DFT results

Compound  System  Method  Remark  Result
cyclo[CCHCHCHCH] adsorbed on Mo/N-terminated β-Mo2N(001)  -  rev-vdW-DF2  -  shortest bond from adsorbate C to surface Mo 2.12 Å; shortest bond from adsorbate H to surface Mo 2.06 Å; longest C-C bond length within the adsorbate 1.47 Å; longest C-H bond length within the adsorbate 1.14 Å
CH₃ on Si-terminated tetragonal MoSi₂(112) in the presence of preadsorbed molybdenum (19.4 × 10¹⁴ atoms/cm²)  A = 1.24 nm²  rev-vdW-DF2  the surface itself rearranges; the layer rearranges into a lower form than its reference  shortest bond from adsorbate C to surface Mo 2.22 Å; shortest bond from adsorbate H to surface Mo 2.15 Å; longest C-H bond length within the adsorbate 1.13 Å